DFT results

When the Si_C defect in Ti2CN (space group No. 141) (an ordered alloy) is calculated with PBEsol on r2SCAN geometries (remark: not checked against measurements), the dissolution energy of Si with bulk Si and diamond as reference states is 4.19 eV.
We ran r2SCAN+rVV10 on hydrogenated amorphous silicon nitride (SiN:H) with 20% H (remark: the glass is a bond-switching model) and found that its material density is 2.55 g/cm3.
When *SiH3OCH(CH2N(CH3)2)(CH3) → *SiH2OCH(CH2N(CH3)2)(CH3) + *H on δ-Ni2Si(100) (Ni-term., b < a < c) is calculated with harmonic transition-state theory on optB88-vdW//rev-vdW-DF2 (remark: the same calculation in rev-vdW-DF2 missed its lab check on barriers; it probably has a faster way to split), the 200 °C forward rate constant, log10(k/s⁻¹) is 13.0, the 300 °C forward rate constant, log10(k/s⁻¹) is 13.0, the 400 °C forward rate constant, log10(k/s⁻¹) is 13.1, the log10 of the site-normalized backward rate constant in s⁻¹ at unit coverages, 300 °C is 12.6 and the log10 of the reaction probability per gas-surface collision at 300 °C is 0.0.
We ran ωB97M-V//PBE0-D3(BJ) on the gas-phase reaction [Ga(vinyl)Cl2]2 → 2 Ga(vinyl)Cl2 (remark: not checked against measurements) and found that its ΔH_298K of dissociation is 90.6 kJ mol⁻¹, its reaction Gibbs free energy at 298 K and 1 bar is 36 kJ mol⁻¹, its reaction Gibbs free energy at 500 K and 1 bar is -4 kJ mol⁻¹ and its reaction Gibbs free energy at 700 K and 1 bar is -44 kJ mol⁻¹.
When a threefold-coordinated Si atom with one dangling bond and three C neighbours, near the interface between SiO2 and 4H-SiC(11-20) (0.8 Å into the 4H-SiC from interface 2, total charge 0, reaction: Si-H → H in one of that atom's back bonds) is calculated with RPBE + transition-state theory with a kT/h prefactor (remark: one path at one site in one model; an end point may not be fully relaxed; the same calculation in HSE06 missed its lab check), the log10 of the zero-point-energy-corrected forward reaction frequency in Hz (s⁻¹) at 125 °C is -26.7 and the log10 of the zero-point-energy-corrected forward reaction frequency in Hz (s⁻¹) at 400 °C is -10.3.
When the band of the bend of SiH bonded to three C (2 modes per cell) at the reacting site before the step SiH3(g) + H* → SiH4(g) (at a surface Si atom) on H-covered 4H-SiC(0001) (1.0 nm² cell) is calculated with GGA-PBEsol (remark: less sure, as it couples to atoms that were held), the harmonic band position averaged over modes with intensities as weights is 738 1/cm.
We ran HSE on N on O's site next to interstitial H in hexagonal La2O3 (space group P-3m1) (in its lowest form at each charge) (remark: the pair may not be bound; not checked against measurements) and found that its change in charged-state formation energy at EF = VBM, q = -2, hydrostatic ΔV/V = -1.5% is 85 meV, its change in charged-state formation energy at EF = VBM, q = -2, hydrostatic ΔV/V = +1.5% is -88 meV, its change in defect formation energy at -2% biaxial strain in the (001) plane for charge state -2, with the Fermi level at the VBM is 143 meV, its change in defect formation energy at +2% biaxial strain in the (001) plane for charge state -2, with the Fermi level at the VBM is -359 meV, its formation energy change ΔE_form at the VBM for defect charge -2 (uniaxial stress ∥ [100], -1% strain) is -49 meV and its formation energy change ΔE_form at the VBM for defect charge -2 (uniaxial stress ∥ [100], +1% strain) is -48 meV.
We ran r2SCAN-D4//ωB97X-D3(BJ) on dissociative ionization of gaseous ReO by electron impact to give Re + O⁺ + 2 e⁻ (remark: not checked against measurements; a ground state's spin is unsure; lacks the spin-orbit correction) and found that its thermodynamic threshold (T = 0 K) is 19.20 eV.
When an O atom (neighbours Ga at 1.81 Å (which has 3 O), In at 2.11 Å (5 O), In at 2.16 Å (7 O); 2.25 Å from the defect) at an O vacancy holding one H (charge 0; as H on metal; the missing O was bonded to 3 In and 1 Ga; nearest metals In at 1.8 Å, In at 2.4 Å, Ga at 2.5 Å, In at 3.5 Å and In at 3.6 Å) in a-In–Ga–Zn–O with cation ratio In:Ga:Zn = 2:1:1 is calculated with r²SCAN (remark: not checked against measurements; a learned potential made the glass; this form is never the stable one in HSE06), the contact hyperfine parameter for O-17 is -39.1 MHz, the principal ¹⁷O hyperfine coupling constant of smallest magnitude is -21.9 MHz, the ¹⁷O hyperfine tensor eigenvalue of second-largest magnitude is -22.7 MHz and the ¹⁷O HFC tensor principal value of greatest magnitude is -72.6 MHz.
We ran RPBE on r2SCAN geometries on one impact of a neutral 15 eV Ar atom on uncovered Mo(110) substrate (incident along the normal, aimed at a point 0.1 Å from the middle of the widest gap between the top atoms, on a line that passes 1.56 Å from Mo at the top and 1.72 Å from Mo at the top, slab at 0 K, at the moment of the greatest force on the projectile) (remark: not checked against measurements; one trajectory, not a mean) and found that its E_pot relative to the resting slab plus the isolated projectile is 11.12 eV.
We ran r2SCAN+rVV10//rev-vdW-DF2 on acac* + O* → CH3C(O)CHC(CH2)O* + OH* on the Cu(111) surface (acac: acetylacetonate) (remark: not checked against measurements) and found that its ΔE_rxn (species adsorbed separately) is -0.32 eV.
When an O atom (bonded to 4 Zn at 1.95 to 2.03 Å) in a-In–Ga–Zn–O with cation ratio In:Ga:Zn = 5:1:6 (defect-free, quenched sample 1) is calculated with r2SCAN with semicore states (remark: such values missed their lab check; a learned potential made the glass), the nuclear quadrupole coupling constant C_Q of ¹⁷O is -3.78 MHz.